EtCOOH adsorbed on amorphous SiO2 with 4.1 OH per nm², non-dissociative adsorption, θ = 0.69 nm⁻² by r2SCAN+rVV10 (remark: one small patch, and a learned potential made the glass; the surface is metastable, as it has a lower form) => shortest hydrogen bond (O-H···O, from the surface's H to the acceptor) 1.72 Å, largest change in C-O bond length on adsorption -0.024 Å, largest change in O-H bond length on adsorption 0.012 Å
Co(CO)3(NO) on hydroxylated anatase TiO2(001) with 4.7 terminal OH per nm², non-dissociative adsorption, θ = 0.78 nm⁻² by r2SCAN+rVV10 (remark: the real surface's reconstruction is left out) => shortest hydrogen bond (O-H···O, from the surface's H to the acceptor) 2.13 Å
SiI4 adsorbed on Si(100)-(2×1) with one OH and one H per dimer, all OH on the same side of the row, non-dissociative adsorption, θ = 0.85 nm⁻² by r2SCAN+rVV10 => shortest hydrogen bond (O-H···I, from the surface's H to the acceptor) 2.77 Å, largest change in I-Si bond length on adsorption 0.019 Å
adsorbed Co2(CO)8 on hydroxylated alpha-Al2O3(0001), 15.3 bridging OH/nm², non-dissociative adsorption, θ = 0.73 nm⁻² by r2SCAN+rVV10 => shortest hydrogen bond (O-H···O, from the surface's H to the acceptor) 2.09 Å
PhSH adsorbed on β-Si3N4(0001) with 6.0 NH2 and 6.0 NH per nm², non-dissociative adsorption, θ = 0.67 nm⁻² by r2SCAN+rVV10 => shortest hydrogen bond (S-H···N, from the adsorbate's H to the acceptor) 2.21 Å, largest change in S-H bond length on adsorption 0.016 Å